Calculations on an O atom (neighbours Ga at 1.93 Å (which has 3 O), Zn at 2.02 Å (4 O), Zn at 2.02 Å (4 O), Zn at 2.04 Å (4 O); 2.87 Å from the defect) at an O vacancy holding one H (charge 0; as H on metal; the missing O was bonded to 2 Ga and 1 Zn; nearest metals Zn at 1.7 Å, Ga at 2.1 Å, Ga at 2.1 Å, Ga at 3.4 Å and Zn at 3.4 Å) in non-crystalline Ga-Zn oxide of metal composition Ga:Zn = 1:2 with LAK on r2SCAN geometries (remark: not checked against measurements; a learned potential made the glass; it may ionize in a larger cell; this form is never the stable one in HSE06) yield a ¹⁷O isotropic hyperfine coupling constant of -81.0 MHz, a principal value of A(¹⁷O) with the smallest magnitude of -70.0 MHz, an oxygen-17 principal hyperfine parameter A of intermediate magnitude of -70.0 MHz and a ¹⁷O hyperfine principal value (largest in magnitude) of -103 MHz. With DFT-r2SCAN, we obtain for an O atom (neighbours Ga at 1.86 Å (which has 4 O), Ga at 1.93 Å (4 O), In at 2.15 Å (5 O); 2.95 Å from the defect) at an O vacancy with one H 3.2 Å away (charge 0; as H on metal; the missing O was bonded to 1 In and 2 Ga; the metals nearest to the vacant site are In at 1.6 Å, Ga at 2.0 Å, Ga at 2.7 Å, Ga at 3.5 Å and In at 3.7 Å) in non-crystalline In-Ga oxide of metal composition In:Ga = 1:1 (remark: not checked against measurements; a learned potential made the glass; this form is never the stable one in HSE06) a ¹⁷O isotropic hyperfine coupling constant of -44.7 MHz, a principal value of A(¹⁷O) with the smallest magnitude of -33.3 MHz, an oxygen-17 principal hyperfine parameter A of intermediate magnitude of -33.7 MHz and a ¹⁷O hyperfine principal value (largest in magnitude) of -67.1 MHz. With LAK on r2SCAN geometries, we obtain for an O atom (neighbours Ga at 1.84 Å (which has 3 O), Ga at 1.87 Å (4 O), Ga at 1.94 Å (5 O); 2.93 Å from the defect) at an O vacancy with one H 2.5 Å away (charge 0; as H on metal; the missing O was bonded to 2 Ga and 1 Zn; the metals nearest to the vacant site are Ga at 1.7 Å, Ga at 1.8 Å, Zn at 2.4 Å, Ga at 2.9 Å and Ga at 3.1 Å) in non-crystalline Ga-Zn oxide of metal composition Ga:Zn = 5:1 (remark: not checked against measurements; a learned potential made the glass; this form is never the stable one in HSE06) a ¹⁷O isotropic hyperfine coupling constant of -42.3 MHz, a principal value of A(¹⁷O) with the smallest magnitude of -31.1 MHz, an oxygen-17 principal hyperfine parameter A of intermediate magnitude of -31.3 MHz and a ¹⁷O hyperfine principal value (largest in magnitude) of -64.5 MHz. Calculations on an O atom (neighbours Ga at 1.94 Å (which has 4 O), Zn at 2.05 Å (4 O), In at 2.11 Å (6 O); 2.52 Å from the defect) at an O vacancy holding one H (charge 0; as H on metal; the missing O was bonded to 2 In and 1 Ga; nearest metals Ga at 1.6 Å, In at 1.7 Å, Ga at 3.3 Å, In at 3.4 Å and Zn at 3.5 Å) in amorphous 2:1:2 indium-gallium-zinc oxide with LAK on r2SCAN geometries (remark: not checked against measurements; a learned potential made the glass; it may ionize in a larger cell; this form is never the stable one in HSE06) yield a ¹⁷O isotropic hyperfine coupling constant of -48.1 MHz, a principal value of A(¹⁷O) with the smallest magnitude of -36.7 MHz, an oxygen-17 principal hyperfine parameter A of intermediate magnitude of -37.1 MHz and a ¹⁷O hyperfine principal value (largest in magnitude) of -70.5 MHz. With LAK on r2SCAN geometries, we obtain for an O atom (neighbours Zn at 1.98 Å (which has 4 O), Zn at 2.08 Å (4 O), In at 2.14 Å (3 O), In at 2.21 Å (6 O); 3.0 Å from the defect) at an O vacancy holding one H (charge 0; as H on metal; the missing O was bonded to 2 In and 1 Ga; nearest metals Ga at 1.8 Å, In at 2.4 Å, In at 2.5 Å, Ga at 3.1 Å and Zn at 3.2 Å) in amorphous 3:1:2 indium-gallium-zinc oxide (remark: not checked against measurements; a learned potential made the glass; it may ionize in a larger cell; this form is never the stable one in HSE06) a ¹⁷O isotropic hyperfine coupling constant of -40.1 MHz, a principal value of A(¹⁷O) with the smallest magnitude of -31.4 MHz, an oxygen-17 principal hyperfine parameter A of intermediate magnitude of -31.7 MHz and a ¹⁷O hyperfine principal value (largest in magnitude) of -57.2 MHz. Calculations on an O atom (neighbours Ga at 1.79 Å (which has 3 O), Ga at 1.90 Å (5 O), Ga at 2.21 Å (5 O); 2.64 Å from the defect) at an O vacancy with one H 2.1 Å away (charge 0; as H on metal; the missing O was bonded to 3 Ga; the metals nearest to the vacant site are Ga at 1.1 Å, Ga at 1.8 Å, Ga at 3.0 Å, Ga at 3.5 Å and Ga at 3.7 Å) in Ga₂O₃ with an amorphous structure with LAK on r2SCAN geometries (remark: not checked against measurements; a learned potential made the glass; this form is never the stable one in HSE06) yield a ¹⁷O isotropic hyperfine coupling constant of -39.8 MHz, a principal value of A(¹⁷O) with the smallest magnitude of -21.6 MHz, an oxygen-17 principal hyperfine parameter A of intermediate magnitude of -23.0 MHz and a ¹⁷O hyperfine principal value (largest in magnitude) of -74.8 MHz. With HSE06 on r2SCAN geometries, we obtain for an O atom (neighbours Zn at 1.98 Å (which has 4 O), In at 2.18 Å (5 O), In at 2.23 Å (6 O), In at 2.29 Å (5 O); 2.73 Å from the defect) at an O vacancy with one H 2.4 Å away (charge 0; as H on metal; the missing O was bonded to 2 In, 1 Ga and 1 Zn; the metals nearest to the vacant site are In at 2.0 Å, In at 2.0 Å, In at 2.6 Å, In at 3.3 Å and Ga at 3.5 Å) in amorphous 5:1:3 indium-gallium-zinc oxide (remark: not checked against measurements; a learned potential made the glass; the structure isn't a minimum in HSE06; it may ionize in a larger cell; this form is never the stable one in HSE06) a ¹⁷O isotropic hyperfine coupling constant of -113 MHz, a principal value of A(¹⁷O) with the smallest magnitude of -102 MHz, an oxygen-17 principal hyperfine parameter A of intermediate magnitude of -103 MHz and a ¹⁷O hyperfine principal value (largest in magnitude) of -134 MHz. Calculations on an O atom (neighbours In at 2.12 Å (which has 4 O), In at 2.21 Å (6 O), In at 2.26 Å (5 O), In at 2.27 Å (6 O); 2.71 Å from the defect) at an O vacancy holding one H (charge 0; as H on metal; the missing O was bonded to 3 In; nearest metals In at 2.0 Å, In at 2.1 Å, In at 2.1 Å, Ga at 3.5 Å and In at 3.8 Å) in amorphous 3:1:1 indium-gallium-zinc oxide with LAK on r2SCAN geometries (remark: not checked against measurements; a learned potential made the glass; it may ionize in a larger cell; this form is never the stable one in HSE06) yield a ¹⁷O isotropic hyperfine coupling constant of -64.7 MHz, a principal value of A(¹⁷O) with the smallest magnitude of -55.2 MHz, an oxygen-17 principal hyperfine parameter A of intermediate magnitude of -55.7 MHz and a ¹⁷O hyperfine principal value (largest in magnitude) of -83.2 MHz. With DFT-r2SCAN, we obtain for an O atom (neighbours Ga at 1.86 Å (which has 4 O), Ga at 1.92 Å (3 O), Ga at 1.93 Å (4 O); 2.87 Å from the defect) at an O vacancy holding one H (charge 0; as H on metal; the missing O was bonded to 1 In and 2 Ga; nearest metals Ga at 1.8 Å, Ga at 2.3 Å, Ga at 3.1 Å, In at 3.4 Å and Ga at 3.5 Å) in amorphous 1:2:1 indium-gallium-zinc oxide (remark: not checked against measurements; a learned potential made the glass; this form is never the stable one in HSE06) a ¹⁷O isotropic hyperfine coupling constant of -69.9 MHz, a principal value of A(¹⁷O) with the smallest magnitude of -59.8 MHz, an oxygen-17 principal hyperfine parameter A of intermediate magnitude of -60.0 MHz and a ¹⁷O hyperfine principal value (largest in magnitude) of -89.8 MHz. Calculations on an O atom (neighbours Zn at 2.01 Å (which has 4 O), In at 2.07 Å (6 O), In at 2.16 Å (4 O); 3.63 Å from the defect) at an O vacancy holding one H (charge 0; as H on metal; the missing O was bonded to 3 In; nearest metals In at 2.3 Å, In at 2.3 Å, In at 3.0 Å, Zn at 3.2 Å and Ga at 3.2 Å) in InGaZnO₄ in a low-density amorphous state at 4.75 g/cm³ with DFT-r2SCAN (remark: not checked against measurements; a learned potential made the glass; this form is never the stable one in HSE06) yield a ¹⁷O isotropic hyperfine coupling constant of -70.0 MHz, a principal value of A(¹⁷O) with the smallest magnitude of -53.0 MHz, an oxygen-17 principal hyperfine parameter A of intermediate magnitude of -53.0 MHz and a ¹⁷O hyperfine principal value (largest in magnitude) of -103 MHz. With DFT-r2SCAN, we obtain for an O atom (neighbours Zn at 1.91 Å (which has 4 O), Zn at 2.06 Å (4 O), Zn at 2.07 Å (4 O), In at 2.14 Å (2 O); 3.1 Å from the defect) at an O vacancy holding one H (charge 0; as H on metal; the missing O was bonded to 2 In and 2 Zn; nearest metals In at 1.6 Å, In at 2.1 Å, Zn at 2.3 Å, Zn at 3.1 Å and Zn at 3.5 Å) in amorphous 5:1:6 indium-gallium-zinc oxide (remark: not checked against measurements; a learned potential made the glass; it may ionize in a larger cell; this form is never the stable one in HSE06) a ¹⁷O isotropic hyperfine coupling constant of -48.6 MHz, a principal value of A(¹⁷O) with the smallest magnitude of -38.0 MHz, an oxygen-17 principal hyperfine parameter A of intermediate magnitude of -38.2 MHz and a ¹⁷O hyperfine principal value (largest in magnitude) of -69.6 MHz. Calculations on an O atom (neighbours Zn at 1.93 Å (which has 3 O), Zn at 2.01 Å (5 O), In at 2.03 Å (4 O); 2.36 Å from the defect) at an O vacancy with one H 3.3 Å away (charge 0; as H on metal; the missing O was bonded to 4 Zn; the metals nearest to the vacant site are In at 1.8 Å, Zn at 2.0 Å, Zn at 2.1 Å, In at 2.5 Å and Zn at 3.4 Å) in non-crystalline In-Zn oxide of metal composition In:Zn = 1:5 with LAK on r2SCAN geometries (remark: not checked against measurements; a learned potential made the glass; it may ionize in a larger cell; this form is never the stable one in HSE06) yield a ¹⁷O isotropic hyperfine coupling constant of -19.0 MHz, a principal value of A(¹⁷O) with the smallest magnitude of -5.1 MHz, an oxygen-17 principal hyperfine parameter A of intermediate magnitude of -5.3 MHz and a ¹⁷O hyperfine principal value (largest in magnitude) of -46.5 MHz. Calculations on an O atom (neighbours Ga at 1.87 Å (which has 4 O), Zn at 1.95 Å (4 O), In at 2.11 Å (3 O); 3.5 Å from the defect) at an O vacancy holding one H (charge 0; as H on metal; the missing O was bonded to 1 In, 1 Ga and 2 Zn; nearest metals In at 1.6 Å, Zn at 2.3 Å, Zn at 2.4 Å, Ga at 2.4 Å and Ga at 3.5 Å) in amorphous 1:1:2 indium-gallium-zinc oxide with HSE06 on r2SCAN geometries (remark: not checked against measurements; a learned potential made the glass; this form is never the stable one in HSE06) yield a ¹⁷O isotropic hyperfine coupling constant of -68.1 MHz, a principal value of A(¹⁷O) with the smallest magnitude of -54.2 MHz, an oxygen-17 principal hyperfine parameter A of intermediate magnitude of -54.6 MHz and a ¹⁷O hyperfine principal value (largest in magnitude) of -95.5 MHz. With LAK on r2SCAN geometries, we obtain for an O atom (neighbours Ga at 1.82 Å (which has 4 O), In at 2.10 Å (6 O), In at 2.17 Å (3 O); 2.78 Å from the defect) at an O vacancy with one H 3.0 Å away (charge 0; as H on metal; the missing O was bonded to 2 Ga and 1 Zn; the metals nearest to the vacant site are Zn at 2.1 Å, In at 2.1 Å, In at 2.5 Å, Ga at 3.2 Å and Ga at 3.6 Å) in amorphous In-Ga-Zn oxide (In:Ga:Zn = 2:3:1) (remark: not checked against measurements; a learned potential made the glass; this form is never the stable one in HSE06) a ¹⁷O isotropic hyperfine coupling constant of -66.8 MHz, a principal value of A(¹⁷O) with the smallest magnitude of -57.0 MHz, an oxygen-17 principal hyperfine parameter A of intermediate magnitude of -57.2 MHz and a ¹⁷O hyperfine principal value (largest in magnitude) of -86.2 MHz.